First-principles data

rhombohedral Sb2Te3 in R-3m, Nb on Sb's site by r²SCAN+rVV10 with HSE06 band edges (remark: an unsure finite-size correction; a charge may not be stable; this method missed its lab check on levels) -> ZPL of the conduction-band-to-defect transition (initial charge state +1) 0.27 eV, lattice reorganization energy λ (e⁻ capture, initial q = +1) 0.07 eV, FWHM at 300 K of the luminescence from electron capture by a centre of charge +1 0.14 eV
InAl3P4 in P-43m, #215, Ge at the P position, atomically ordered alloy by HSE06 (remark: not checked against measurements) -> ZPL of the conduction-band-to-defect transition (initial charge state 0) 1.63 eV, lattice reorganization energy λ (e⁻ capture, initial q = 0) 0.34 eV, avg. phonon energy (e⁻ capture at q = 0) 31 meV, lower bound on the HR factor for electron capture at charge 0 10.9, classical NMP barrier (e⁻ capture, initial charge state 0) 1.24 eV, peak emission energy Eem for electron capture at charge 0 (if radiative) 1.29 eV
Zn2SnO4 in P4122, Ta on Zn's site, on the 4a site with 6 O neighbours at a mean 2.13 Å by r²SCAN with HSE06 band edges + a polaron self-interaction correction (remark: a lower state may be missing; an unsure finite-size correction) -> zero-phonon line energy E_ZPL for capture of a hole by the defect with charge +2 2.60 eV, Franck–Condon relaxation energy on hole trapping by the +2 charge state 0.75 eV, mean phonon energy ħω for hole capture at q = +2 70 meV, lower limit of the Huang-Rhys parameter for hole capture at q = +2 10.6, classical activation barrier to radiationless hole capture at a centre of charge +2 1.15 eV, emission FWHM at 300 K for hole capture in charge state +2 0.58 eV